At the HSE06 hybrid DFT level, Zn2MnTeO6 (space group #15) shows a calculated band gap of 1.88 eV. According to HSE06 hybrid DFT, TbCl2F (space group #15) (remark: 4f levels left out) has a calculated band gap of 6.30 eV. At the HSE06 hybrid DFT level, Cu2Te (space group C2/m) shows a calculated band gap of 0.00 eV. Measurements on Cu2Te (phase not stated) find an optical gap of 1.04 eV (approximate value, optical). According to r2SCAN meta-GGA, Na2LaReN4 (space group Pmn21) has a calculated band gap of 2.86 eV. According to HSE06 hybrid DFT, C6H8KNO4 (space group C2/c) has a calculated band gap of 4.12 eV. According to HSE06 hybrid DFT, Rb4Np3PuS8 (space group #166) has a calculated band gap of 1.79 eV. According to HSE06 hybrid DFT, Cs4AuI2Cl (space group #10) has a calculated band gap of 3.94 eV. At the HSE06 hybrid DFT level, MgCr2O7 (space group P21) shows a calculated band gap of 3.67 eV. According to r2SCAN meta-GGA, WIr3Ga2 (space group #123) has a calculated band gap of 0.00 eV. At the HSE06 hybrid DFT level, Sr3CaS4 (space group #123) shows a calculated band gap of 3.41 eV. According to r2SCAN meta-GGA, MgWNi14 (space group #123) has a calculated band gap of 0.00 eV. At the HSE06 hybrid DFT level, Ba5PtAu2O (space group #36) shows a calculated band gap of 0.00 eV. At the HSE06 hybrid DFT level, KAuH3 (space group #139) shows a calculated band gap of 2.47 eV. According to r2SCAN meta-GGA, Cs2CuPu3O12 (space group C2/m) has a calculated band gap of 0.00 eV. At the HSE06 hybrid DFT level, Y2CSe (space group P63/mmc) shows a calculated band gap of 0.51 eV. According to HSE06 hybrid DFT, Cs2Ce2TiS6 (space group #12) has a calculated band gap of 2.08 eV. At the r2SCAN+U+rVV10 level, C6H13Cl2Fe2NO11 (space group #9) shows a calculated band gap of 2.72 eV. At the HSE06 hybrid DFT level, C12H15ClN2O5 (space group #2) shows a calculated band gap of 4.34 eV. At the HSE06 hybrid DFT level, C9H8ClCoN3O3 (space group #9) shows a calculated band gap of 3.54 eV. According to HSE06 hybrid DFT, Cu2HgGeTe2Se2 (space group #5) has a calculated band gap of 0.43 eV. At the HSE06 hybrid DFT level, Co3VSe4 (space group R3m) shows a calculated band gap of 1.73 eV. According to HSE06 hybrid DFT, K6BiF12 (space group R-3) has a calculated band gap of 0.00 eV. At the HSE06 hybrid DFT level, CuOsO4 (space group #13) shows a calculated band gap of 0.06 eV. At the HSE06 hybrid DFT level, ytterbium(II) fluoride (space group #136) shows a calculated band gap of 1.41 eV. At the r2SCAN meta-GGA level, CuPS (space group #62) shows a calculated band gap of 0.00 eV. At the HSE06 hybrid DFT level, Sr2ZnSbP (space group #36) shows a calculated band gap of 0.67 eV. According to r2SCAN+rVV10, Tl2Cr2GeSe6 (space group #12) has a calculated band gap of 0.28 eV. According to r2SCAN meta-GGA, CsLiMo3O10 (space group #62) has a calculated band gap of 3.08 eV. At the HSE06 hybrid DFT level, NaLiZn2F6 (space group #15) shows a calculated band gap of 6.69 eV. According to HSE06 hybrid DFT, Tl3Mn2PaS6 (space group #12) has a calculated band gap of 1.87 eV. At the HSE06 hybrid DFT level, Ag2PSe4 (space group #63) shows a calculated band gap of 0.00 eV. According to HSE06 hybrid DFT, C8H8N2O2S4Zn (space group #2) has a calculated band gap of 3.85 eV.